First-principles data

r²SCAN run on HfNa₂O₇Si₂ (space group P1̄), for T = 300 K finished: heat-carrier mean free path (median) = 13 nm, v_median of heat-carrying phonons = 3.1 km s⁻¹, κ-weighted median phonon relaxation time = 3.6 ps
r2SCAN and r2SCAN+rVV10 run on CaAl2Si2-type As₂BaMg₂ finished: ion-clamped dielectric constant = 7.84, ε_ion = 6.32, refractive index n = 2.80, double refraction = 0.044, below-bandgap Fresnel reflectance = 0.224, optical polarizability = 22.2 Å³ per formula unit